formula & space group & case & theory & remark & result \\
\hline
Li2TeO3 & C2/c & -3.6% biaxial strain in the (001) plane, other dimensions held & PBE+D3(BJ) & - & mean distance to the nearest neighbour 1.872 Å; shortest distance from Li to its first shell of neighbours 1.865 Å; longest distance from Li to its first shell of neighbours 1.959 Å \\
RuB2 & Pmmn & -2.4% uniaxial strain along [100], other dimensions held & DFT (PBEsol) & - & mean distance to the nearest neighbour 1.912 Å; shortest distance from B to its first shell of neighbours 1.791 Å; longest distance from B to its first shell of neighbours 1.854 Å \\
Ta2W3N5 & P-6m2 & on the lattice of V2W3N5 & DFT (PBE) & - & mean distance to the nearest neighbour 2.145 Å; mean distance from the Ta site to its 6 nearest neighbours 2.159 Å \\
GeS & - & freestanding sheet & DFT (PBE) & - & mean distance to the nearest neighbour 2.424 Å; height between the outermost atoms 2.566 Å; lattice constant a 3.649 Å; lattice constant b 4.479 Å; mean distance from the S site to its 3 nearest neighbours 2.452 Å \\
NiCuAl$_2$ & Imm2 & +1% axial strain along [001] at fixed cross-section & DFT (PBEsol) & - & mean distance to the nearest neighbour 2.484 Å; shortest distance from Ni to its first shell of neighbours 2.478 Å; longest distance from Ni to its first shell of neighbours 2.819 Å \\
DyPtBi & F-43m & -2.25% biaxial strain in the (001) plane, other dimensions held & DFT (PBE) & - & mean distance to the nearest neighbour 2.892 Å; shortest distance from Dy to its first shell of neighbours 2.892 Å; longest distance from Dy to its first shell of neighbours 2.892 Å \\
Ag$_3$CuIn$_8$ & C222 & -2.4% axial strain along [100] at fixed cross-section & DFT (r2SCAN) & - & mean distance to the nearest neighbour 2.831 Å; shortest distance from Cu to its first shell of neighbours 2.725 Å; longest distance from Cu to its first shell of neighbours 2.885 Å \\
Li$_4$ZrCO$_6$ & C2 & at the lattice parameters of Li$_4$TiCO$_6$ & DFT (r2SCAN) & - & mean distance to the nearest neighbour 1.661 Å; mean distance from the Zr site to its 3 nearest neighbours 1.934 Å \\
AuBiO$_2$ & P4mm & at the lattice parameters of AgBiO$_2$ & PBE+D3(BJ) & - & mean distance to the nearest neighbour 2.315 Å \\
Pd$_7$Ge$_2$Si$_2$ & P3m1 & at the lattice parameters of Ni$_7$Ge$_2$Si$_2$ & DFT (PBEsol) & - & mean distance to the nearest neighbour 2.325 Å; mean distance from the Pd site to its first shell of neighbours 2.522 Å \\
CoPdGe$_2$ & P2$_1$ & at the lattice parameters of RuPdGe$_2$ & DFT (PBE) & - & mean distance to the nearest neighbour 2.400 Å; mean distance from the Co site to its 13 nearest neighbours 2.824 Å \\
Na & C2/m & - & DFT (PBEsol) & doubtful & mean distance to the nearest neighbour 3.703 Å; lattice constant c 9.341 Å; shortest distance from Na to another atom 3.702 Å \\
SnBiSbTe$_4$ & - & freestanding sheet, ε$_{biax}$ = +1% in plane & DFT (PBEsol) & - & mean distance to the nearest neighbour 3.045 Å; height between the outermost atoms 11.01 Å; shortest distance from Sb to its first shell of neighbours 2.956 Å; longest distance from Sb to its first shell of neighbours 3.210 Å \\
WZr3Te8 & Imm2 & on the lattice of WMo3Te8 & rev-vdW-DF2 & - & mean distance to the nearest neighbour 2.818 Å; mean distance from the Zr site to its 6 nearest neighbours 2.865 Å \\
Nb$_4$CN$_3$ & Cmmm & under +3% shear between [001] and [100] & DFT (r2SCAN) & - & mean distance to the nearest neighbour 2.165 Å; shortest distance from N to its first shell of neighbours 2.188 Å; longest distance from N to its first shell of neighbours 2.344 Å \\
SnGe & Cm & +1% biaxial strain in the (001) plane, other dimensions held & DFT (PBE) & - & mean distance to the nearest neighbour 2.783 Å; shortest distance from Ge to its first shell of neighbours 2.693 Å; longest distance from Ge to its first shell of neighbours 3.341 Å \\
VSnS$_3$Se & P3m1 & under +1.2% shear between [11$\bar{2}$0] and [1$\bar{1}$00] & PBE+D3(BJ) & - & mean distance to the nearest neighbour 2.483 Å; shortest distance from Se to its first shell of neighbours 2.540 Å; longest distance from Se to its first shell of neighbours 2.557 Å \\
SrRuO$_3$ & C2/m & +2% (100) biaxial strain, out-of-plane dimension fixed & DFT (PBE) & - & mean distance to the nearest neighbour 2.163 Å; shortest distance from Ru to its first shell of neighbours 1.978 Å; longest distance from Ru to its first shell of neighbours 2.023 Å \\
ZnSnO$_3$ & C2/m & under +0.75% shear between [100] and [010] & DFT (PBE) & - & mean distance to the nearest neighbour 1.988 Å; shortest distance from Sn to its first shell of neighbours 2.003 Å; longest distance from Sn to its first shell of neighbours 2.227 Å \\
SrCaHf$_2$O$_6$ & P4/mmm & at the lattice parameters of SrCaTi$_2$O$_6$ & DFT-LDA & - & mean distance to the nearest neighbour 2.073 Å; mean distance from the Hf site to its 6 nearest neighbours 1.916 Å \\
Ag2NiSn & Pmm2 & +4.5% biaxial strain in the (001) plane, other dimensions held & DFT (PBEsol) & - & mean distance to the nearest neighbour 2.817 Å; shortest distance from Ni to its first shell of neighbours 2.844 Å; longest distance from Ni to its first shell of neighbours 3.088 Å \\
SnSi$_3$ & R3m & at the lattice parameters of GeSi$_3$ & DFT (PBEsol) & - & mean distance to the nearest neighbour 2.317 Å; mean distance from the Sn site to its 4 nearest neighbours 2.450 Å \\
HfZr2NbO8 & Amm2 & on the lattice of HfZr2GeO8 & DFT (PBE) & - & mean distance to the nearest neighbour 2.030 Å; mean distance from the Nb site to its 4 nearest neighbours 2.011 Å \\
BaO & Fm$\bar{3}$m & at the lattice parameters of SrO & DFT (PBE) & - & mean distance to the nearest neighbour 2.603 Å; mean distance from the Ba site to its 6 nearest neighbours 2.603 Å \\